Calculated properties

a mean-field microkinetic model on rev-vdW-DF2 (worse than guessing on published processes) predicts that an AB-type thermal ALD process for TiSi2 on Si/Ti-terminated C54-TiSi2(131) (axes a < b < c) (A = Ti(CH3CH(CH3)O)4, B = SiH3CH3) (doses: 10 Pa for 2 s then 100 Pa for 10 s, with 5 s purges) (remark: this model missed its lab check; growth from the precursor alone may be false; the model has no sink for the precursor's carbon, so any that stays limits growth; saturation is unsure, as dense layers rebuild the surface; no growth of TiSi2, with solid SiC favoured; that may be false, as this functional puts deposition too far uphill) has a net Si deposition per ALD cycle at 200 °C of 0.00 atoms/nm², a net Ti deposition per ALD cycle at 200 °C of 0.00 atoms/nm², a net Si deposition per ALD cycle at 300 °C of 0.00 atoms/nm², a net Ti deposition per ALD cycle at 300 °C of 0.00 atoms/nm², a net Si deposition per ALD cycle at 400 °C of 0.00 atoms/nm² and a net Ti deposition per ALD cycle at 400 °C of 0.00 atoms/nm².

DFT-HSE06 gives V_O + H near the interface of a-HfO2 on a-Al2O3 (depth in a-Al2O3 = 0.1 Å, relative to interface 1) (remark: one site in one model) a shortest bond length of the H atom, to Hf, charge state -1 of 1.936 Å and a net atomic charge on the H atom from IAO population analysis, charge state -1 of -0.24 e.

rev-vdW-DF2 gives an ordered monolayer of the aminosilane C8H21NSi (O-H* + R-SiMe2(NMe2) → O-SiMe2R* + HNMe2, R = butyl) on hydroxyl-terminated monoclinic HfO2(-111) (2.3 terminal + 2.3 bridging OH per nm²) (2.29 molecules/nm², 1 per cell) (remark: this kind of calculation missed its lab check) a height of the monolayer's topmost atom above that of the uncoated surface, excluding hydrogen atoms of 4.4 Å.

DFT-r2SCAN gives a dangling-bond center As2O≡In• near the interface between HfO2 and an In-terminated InAs(001) substrate (0.3 Å into the InAs from interface 1, the upper cation-terminated (001) face of InAs against HfO2, total charge 0, reaction: In• + H2 → In-H + H) (remark: one path at one site in one model; an end point may not be fully relaxed; not checked against measurements) a reaction energy from isolated reactants to isolated products of 2.03 eV.

r²SCAN ΔSCF on r²SCAN+rVV10 geometries gives an O atom (in C5H15N2O3Sn; bonded to O and Sn) of the adsorbed product of the step O-SnMe(NMe2)2* + O3 → O-Sn(NMe2)2(OOOMe)* (earlier: SnMe(NMe2)3 binds at O-H and loses NMe2 as HNMe2) on silanol-terminated SiO2 (α-cristobalite, (101) face) with 4.9 single ≡Si–OH sites per nm² (adsorbed at a surface density of 0.61 × 10¹⁴ per cm²) (remark: its lab check passed, but had no case like this; the product may have lower forms) an initial-state component of the O 1s binding energy shift with respect to the substrate line of 1.31 eV.

PBEsol on r²SCAN geometries gives a Na substitutional on Nb (NaNb) in NbAl3 in I4/mmm (chemical-potential range limited by precipitation of the pure elements or by vacancies forming spontaneously, without other compounds as competing phases) (remark: not checked against measurements) a solution energy of Na under Nb-rich conditions, relative to bulk Na of 3.10 eV and a solution energy of Na under Al-rich conditions, relative to bulk Na of 1.41 eV.

rev-vdW-DF2 gives the decomposition of surface-bound SiCl4 to surface-bound SiCl3 and Cl on Si-terminated IrSi(011) (b < a < c) bearing an Ir precoverage of 19.1 per nm² (lateral cell area: 1.57 nm²) a Cl–Si distance in the transition state, breaking bond of 2.15 Å, an imaginary frequency of the transition state (magnitude, rigid slab) of 89 cm-1, a total net Bader charge of the adsorbed species in the TS geometry of 0.02 e and a change in forward activation energy on including zero-point energy of -0.02 eV.

r²SCAN + T-matrix and Boltzmann transport predicts that a Ge substitutional on Al (GeAl) in B3 AlSb (q = -1, Ge relaxed into a vacancy–Ge_i-like complex, phonon–electron scattering omitted, n_def = 1 × 10^20 cm^-3) (remark: this method missed its lab check on dopants that give free carriers; the defect's scattering is probably a little low) has a relative decrease in lattice thermal conductivity κ_L at 300 K of 71 % and an extra thermal resistivity at T = 300 K of 39 m K/kW.